orthorhombic F4 Ir1 (Fdd2, no. 43), under 7.5 GPa pressure / r2SCAN / net spin moment: 0.20 μB per atom
monoclinic Cs1 K1 Li1 Sb1 (P2₁/m, no. 11), constrained to the CsRbLiSb lattice / mBEEF / direction-averaged hole mass mh (harmonic mean): 8.623 m0
tetragonal Au2 Sn2 Y1 (P4/nmm, no. 129) / r2SCAN / calculated band gap Eg: 0.00 eV
orthorhombic Co4 Hf1 Sc3 (Pmmm, no. 47), AFM, alternating (100) planes / PBEsol / atomic volume: 14.7 Å3/atom
Eu3HgSTe3 (R3m), +3% biaxial strain in the (11-20) plane / HSE06 / net spin moment: 2.62 μB per atom
tetragonal Ag1 Cu2 I4 (P-42m, no. 111), biaxial ε∥ = +1%, (110) plane / PBEsol+D3(BJ) / mean density of states in a window of roughly ±0.2 eV centred on EF: 0.837 states/eV per atom
Pd3Ni3GeSi5 (P4mm), -1.2% uniaxial strain along [110] / PBEsol / mean density of states in a window of roughly ±0.4 eV centred on EF: 0.298 states/eV per atom / strain energy: 1.536 meV per atom / applied uniaxial stress (σ > 0 for tension): -3.082 GPa
NbCu3Al8 (C222), at 12 GPa / LAK / calculated band gap Eg: 0.00 eV